Computed values

Formula  Space group  Theory  Remark  Formation energy per atom [eV/atom]
Ga$_{3}$AlSb$_{3}$As  Cm  r2SCAN  -  -0.29
Ca$_{2}$Pd$_{2}$Cu  Immm  r2SCAN+rVV10  doubtful: it includes the strain energy of another functional's geometry  -0.55
NaAlS$_{2}$  R3m  r2SCAN  -  -1.37
BaAuSiGe$_{2}$  I4mm  PBEsol  -  -0.51
Cd$_{2}$Mg$_{3}$STe$_{4}$  R3m  PET-MAD-S 1.6+D3(BJ) (machine-learned potential)  -  -0.89
LaAuAl  P$\bar{6}$2m  HSE06  doubtful: it includes the strain energy of another functional's geometry  -0.79
RbLiCdS$_{2}$  I$\bar{4}$m2  PBEsol  -  -1.07
Ta4Nb4Ni3Pd  I4mm  r2SCAN  -  -0.16
AlBiTe$_{2}$  C2/c  SCAN+rVV10  doubtful: it includes the strain energy of another functional's geometry  -0.17
LiHf$_{2}$N$_{3}$  P$\bar{3}$m1  LDA  doubtful: it includes the strain energy of another functional's geometry  -2.10
SrZnInAl2  Imm2  PET-OMAD-S (machine-learned potential)  -  -0.27
CaYPt4In2  P-6m2  PBEsol  -  -0.83